{"compound": "tetragonal ZrRu2N", "space_group": "P4/nmm", "method": "HSE", "remark": "doubtful: the cell is unstable against strain in DFT", "bulk elastic modulus [GPa]": 278}
{"compound": "monoclinic vanadyl phosphate", "space_group": "C2/c", "method": "HSE", "bulk elastic modulus [GPa]": 96}
{"compound": "tetragonal CsAuC2", "space_group": "P4_2/mmc", "method": "BLYP+D3(BJ)", "bulk elastic modulus [GPa]": 33}
{"compound": "tetragonal NaPbSeF", "space_group": "P4/nmm", "method": "GGA-PBEsol", "remark": "doubtful: the cell is unstable against strain in DFT", "bulk elastic modulus [GPa]": 47}
{"compound": "tetragonal Pt3Ni5", "space_group": "P4/mmm", "method": "PET-OMat-S (machine-learned potential)", "bulk elastic modulus [GPa]": 210}
{"compound": "cubic TiMnRhGe", "space_group": "F-43m", "method": "r²SCAN", "bulk elastic modulus [GPa]": 223}
{"compound": "monoclinic Sc2GeSe4", "space_group": "C2/m", "method": "MACE-MPA-0 (machine-learned potential)", "bulk elastic modulus [GPa]": 47}
{"compound": "tetragonal CoCu5Ni2", "space_group": "I4/mmm", "method": "EAM (force field)", "bulk elastic modulus [GPa]": 129}
{"compound": "cubic BaPtZn3", "space_group": "Pm-3m", "method": "r²SCAN", "bulk elastic modulus [GPa]": 71}
{"compound": "tetragonal Zr2OF5", "space_group": "I4/mmm", "method": "SevenNet-l3i5 (machine-learned potential)", "bulk elastic modulus [GPa]": 109}
{"compound": "tetragonal CoPt4Ni3", "space_group": "I4/mmm", "method": "SevenNet-0 (machine-learned potential)", "bulk elastic modulus [GPa]": 238}
{"compound": "MgSc2ZrO6", "space_group": "R3", "method": "GGA-PBEsol", "bulk elastic modulus [GPa]": 170}
{"compound": "tetragonal Ca2Ag2STeF2", "space_group": "P4mm", "method": "r²SCAN+rVV10", "bulk elastic modulus [GPa]": 69}
{"compound": "Zr3TiO", "space_group": "Pm-3m", "method": "MACE-MPA-0 (machine-learned potential)", "bulk elastic modulus [GPa]": 124}
{"compound": "tetragonal MgSn4Se5", "space_group": "I4/m", "method": "MACE-MPA-0 (machine-learned potential)", "bulk elastic modulus [GPa]": 40}
{"compound": "trigonal Zr3NbAl2N2", "space_group": "P3m1", "method": "PET-MAD-S 1.6 (machine-learned potential)", "bulk elastic modulus [GPa]": 149}
{"compound": "trigonal Ni7PtSn8", "space_group": "P-3m1", "method": "r²SCAN", "bulk elastic modulus [GPa]": 128}
{"compound": "Co2Cu5Al", "space_group": "R-3m", "method": "EAM (force field)", "bulk elastic modulus [GPa]": 100}
{"compound": "tetragonal Na3SiH7", "space_group": "P4/mbm", "method": "PET-MAD-S 1.6 (machine-learned potential)", "bulk elastic modulus [GPa]": 27}
{"compound": "rhombohedral Sc2Y2GaN5", "space_group": "R-3m", "system": "on the lattice of Sc2In2GaN5", "method": "PET-OMat-S (machine-learned potential)", "bulk elastic modulus [GPa]": 215}
{"compound": "trigonal NaCaLaBr6", "space_group": "P3", "method": "PET-MAD-S 1.6 (machine-learned potential)", "bulk elastic modulus [GPa]": 36}
{"compound": "monoclinic Ca3La3As2PS3", "space_group": "Cm", "method": "PET-MAD-S 1.6 (machine-learned potential)", "bulk elastic modulus [GPa]": 55}
{"compound": "cubic Ti6Al2O", "space_group": "Fm-3m", "method": "r²SCAN", "bulk elastic modulus [GPa]": 142}
{"compound": "Hf6SnSi", "space_group": "Pm-3", "system": "on the lattice of Hf6WSi", "method": "GGA-PBEsol", "bulk elastic modulus [GPa]": 142}
{"compound": "cubic LiCu3", "space_group": "Pm-3m", "method": "rev-vdW-DF2", "bulk elastic modulus [GPa]": 97}
{"compound": "hexagonal Ti6Ge2Pt", "space_group": "P-62m", "method": "HSE", "bulk elastic modulus [GPa]": 152}
{"compound": "tetragonal TiFeNi2", "space_group": "I4/mmm", "method": "r²SCAN", "remark": "doubtful", "bulk elastic modulus [GPa]": 183}
{"compound": "monoclinic UCo2Ni2In", "space_group": "Pm", "method": "SevenNet-0 (machine-learned potential)", "bulk elastic modulus [GPa]": 155}
{"compound": "hexagonal AuBiO2", "space_group": "P6_3/mmc", "method": "MACE-MPA-0 (machine-learned potential)", "bulk elastic modulus [GPa]": 80}
{"compound": "cubic Ag3BiSe4", "space_group": "P-43m", "method": "SG4", "bulk elastic modulus [GPa]": 54}
{"compound": "monoclinic CuBiO2", "space_group": "P2_1/m", "method": "r²SCAN+D3(BJ)", "bulk elastic modulus [GPa]": 57}
{"compound": "orthorhombic Nb3Co4Ge4", "space_group": "Immm", "method": "GGA-PBEsol", "bulk elastic modulus [GPa]": 212}